Simulation summary

compound & symmetry & functional & computed band gap E$_{g}$ [eV] \\
\hline
Si2CGe & Pmm2 & PBEsol+D3 & 0.0 \\
fluorite-type mercury difluoride & - & HSEsol & 2.7 \\